Calculated properties

| crystal | system | method | remark | result |
|---|---|---|---|---|
| Ti(C6H6)2/purge/SiHCl3/purge/H2/purge thermal ALD cycle for TiSi2 on C54-TiSi2(111) (Si-terminated) | doses: 10 Pa for 2 s then 100 Pa for 10 s then 100 Pa for 10 s, with 5 s purges | a mean-field microkinetic model on RPBE//rev-vdW-DF2 (worse than guessing on published processes) | this model missed its lab check; the model has no sink for the precursor's carbon, so any that stays limits growth; saturation is unsure, as dense layers rebuild the surface; no growth of TiSi2; that may be false, as this functional puts deposition too far uphill; not yet steady | net Si growth per cycle at 300 °C -0.0078 atoms/nm²; net Ti growth per cycle at 300 °C 0.00 atoms/nm²; net Si growth per cycle at 400 °C 0.00 atoms/nm²; net Ti growth per cycle at 400 °C -0.0093 atoms/nm² |
| TaSi2 thermal ALD on Si-terminated TaSi2(10-12) with a TaCp(CO)4/purge/SiH2Cl2/purge cycle | doses: 10 Pa for 2 s then 100 Pa for 10 s, with 5 s purges | a mean-field microkinetic model on r2SCAN+rVV10//rev-vdW-DF2 (worse than guessing on published processes) | this model missed its lab check; the model has no sink for the precursor's carbon, so any that stays limits growth; some by-products' volatility is assumed; saturation is unsure, as dense layers rebuild the surface; no growth of TaSi2, with solid SiC favoured; that may be false, as this functional puts deposition too far uphill | net Si growth per cycle at 100 °C 0.00 atoms/nm²; net Ta growth per cycle at 100 °C 0.00 atoms/nm²; net Si growth per cycle at 200 °C 0.00 atoms/nm²; net Ta growth per cycle at 200 °C 0.00 atoms/nm²; net Si growth per cycle at 300 °C 0.00 atoms/nm²; net Ta growth per cycle at 300 °C 0.00 atoms/nm² |
| thermal ALD of WSi2 on Si-terminated tetragonal WSi2(112) from W(CH3)6, then SiCl4, then H2 | doses: 10 Pa for 2 s then 100 Pa for 10 s then 100 Pa for 10 s, with 5 s purges | a mean-field microkinetic model on r2SCAN+rVV10//rev-vdW-DF2 (worse than guessing on published processes) | this model missed its lab check; growth from the precursor alone may be false; the model has no sink for the precursor's carbon, so any that stays limits growth; saturation is unsure, as dense layers rebuild the surface; self-limited growth, off the film's composition, with solid C favoured; the precursor alone deposits more if its residues can form a compound; growth that counts as self-limited may still rise with the dose | net Si growth per cycle at 300 °C 0.00 atoms/nm²; net W growth per cycle at 300 °C 1.9 atoms/nm²; net Si growth per cycle at 400 °C 0.022 atoms/nm²; net W growth per cycle at 400 °C 5.5 atoms/nm² |